With rigid-ion Morse (force field), we obtain for MgAl2O4 spinel [Fd-3m] (+2% uniaxial strain along [110], other dimensions held) a strain energy E_s of 3.927 meV/atom and a uniaxial stress σ (positive in tension) of 6.578 GPa.
With DFT (PBEsol), we obtain for the Mg-Hf-Pt-Zn compound MgHfPtZn [F4̄3m] ((001) biaxial strain, ε = +0.75%) a volume of 16.7 A^3/atom.
Calculations on SrRhSi (strontium rhodium silicide) [P4/nmm] with rev-vdW-DF2 yield a density of states within about 0.2 eV of the Fermi energy of 0.504 states/eV per atom.
Calculations on ordered TaGe₀.₅Si₁.₅ [C2] with DFT (r2SCAN) yield a heat of formation of -0.34 eV atom⁻¹.
With PET-MAD-S 1.6 (machine-learned potential), we obtain for La3YPSbBi2 [Pm] a speed of sound (shear waves, polycrystal) of 2.074 km s⁻¹ and a Debye temperature Θ_D from the average sound velocity of 214.6 K.
With hybrid DFT (HSE06), we obtain for Pd5Li [Cmmm] a lowest optical phonon frequency at Γ (imaginary shown as negative) of 114.7 1/cm.
With hybrid DFT (HSE06), we obtain for the Ti-Cu-Al compound TiCuAl₂ [P4/mmm] (remark: doubtful: it includes the strain energy of another functional's geometry) a heat of formation of -0.41 eV atom⁻¹.
With PET-MAD-S 1.6 (machine-learned potential), we obtain for W₄C₃ (tungsten carbide) [Cmmm] a volume of 11.1 A^3/atom.
Calculations on NiZnSi (nickel zinc silicide) [P4₂/mmc] with DFT (r2SCAN) yield a density of states within about 0.2 eV of the Fermi energy of 0.465 states/eV per atom, an isotropically averaged Drude plasma energy of 6.647 eV, an ab-plane unscreened plasma frequency of 6.976 eV, an ω_p ∥ c of 5.935 eV, a ρ × λ (directional average) of 8.290 10⁻¹⁶ Ω m² and a bulk resistivity × MFP, basal plane of 8.061 10⁻¹⁶ Ω m².
With DFT (PBEsol), we obtain for LaNiSb₂ (lanthanum nickel antimonide) [P4/nmm] ((110) biaxial strain, ε = +1%) a volume of 23.9 A^3/atom.
With DFT (r2SCAN), we obtain for ordered Sc₀.₈Al₀.₂N [Immm] a volume of 10.9 A^3/atom.
With DFT (PBEsol), we obtain for Hf₂SnSb₃ (hafnium tin antimonide) [P4̄m2] ((100) plane strained biaxially by +2.25%, remaining dimensions unchanged) a lowest optical phonon frequency at Γ (imaginary shown as negative) of 57.08 1/cm.
With LAK, we obtain for the Ti-Al compound Ti₂Al [P6₃/mmc] a volume of 16.9 A^3/atom.
With r2SCAN+D3(BJ), we obtain for SnHfV₂S₈ (tin hafnium vanadium sulfide) [P2/m] a volume of 20.2 A^3/atom.
Calculations on Pd3Cd2 [I4/mmm] with PET-OMat-S (machine-learned potential) (remark: without LO-TO splitting) yield an ω_max(Γ) of 179 1/cm.
Calculations on Al₂Cu₂SeTe₃ [C2] with hybrid DFT (HSE06) yield a heat of formation of -0.58 eV atom⁻¹.
Calculations on Ti₂CuGe (titanium copper germanide) [P4/mmm] ((001) biaxial strain, ε = +0.5%) with PET-OMat-S (machine-learned potential) (remark: without LO-TO splitting) yield an ω_max(Γ) of 310 1/cm.
With PET-OMat-S (machine-learned potential), we obtain for Ba₆SnPb₂Ge₃ (barium tin lead germanide) [C2] a heat of formation of -0.59 eV atom⁻¹.
Calculations on the Mg-Ti-Cu compound MgTi₂Cu₃ [P4/mmm] with SOGGA yield a heat of formation of -0.05 eV atom⁻¹.
Calculations on CuCeOSe [P4/nmm] with DFT (PBEsol) yield a bulk modulus of 85 GPa.
With PET-OMAD-S (machine-learned potential), we obtain for AgCuAl₂Te₄ (silver copper aluminum telluride) [I4̄2m] (remark: without LO-TO splitting) an ω_max(Γ) of 333 1/cm.
With DFT (r2SCAN), we obtain for Ta5V [P4/mmm] (+3% uniaxial strain along [110], other dimensions held) a density of states within about 0.2 eV of the Fermi energy of 1.440 states/eV per atom, a strain energy E_s of 12.78 meV/atom and a uniaxial stress σ (positive in tension) of 7.507 GPa.
With DFT (r2SCAN), we obtain for the Mg-Au-Cu compound MgAuCu₂ [I4̄m2] a heat of formation of -0.21 eV atom⁻¹.
With DFT (PBEsol), we obtain for Mo₂Ta₂CN [Pm] (remark: without LO-TO splitting) an ω_max(Γ) of 688 1/cm.